Computed values

HSE06 hybrid DFT gives BiSbPoS2 (space group P21/c) a calculated band-gap energy of 1.32 eV.
DFT (PBE) gives orthorhombic CeCuRe2Si2 (space group Cmcm) a calculated band-gap energy of 0.00 eV.
r2SCAN meta-GGA gives tetragonal AlH6KMg (space group I4/mmm) a ΔHf of -0.20 eV/atom.
r2SCAN meta-GGA gives rhombohedral Co5Mo7N12 (space group R-3) a volume per atom of 9.7 Å^3/atom.
r2SCAN meta-GGA predicts that 1144-type As4CaFe4K has a volume per atom of 20.0 Å^3/atom.
r2SCAN meta-GGA predicts that monoclinic CaO6Si2Ti (space group C2/c) has a ΔHf of -3.03 eV/atom.
r²SCAN+rVV10 gives tetragonal CGd2La4Pb2 (space group I4/mmm) a constant-volume dP/dT at 300 K calculated with the r2SCAN functional of 1.70 MPa/K.
DFT (PBE) gives CsCl-type RuV a mass density of 9.28 g/cm3, an energy relative to the most stable decomposition products of -11 meV atom⁻¹, an E_coh of 6.30 eV/atom and a D(EF) of 1.43 per eV per atom.
r²SCAN+U predicts that layered LiCoO2 (space group R-3m) (element: Li) has an energy above the convex hull with all lithium removed of 186 meV atom⁻¹.
HSEsol gives monoclinic CdMg4S5 (space group C2/m) a volume per atom of 17.8 Å^3/atom.
r²SCAN+U gives LiNi4O4F (space group P4/nmm) a mass density of 5.99 g/cm3 and an energy relative to the most stable decomposition products of 21 meV atom⁻¹.
r2SCAN meta-GGA gives hexagonal B4Ir3Rh (space group P63/mmc) a magnetic moment per atom of 0.00 μ_B/atom.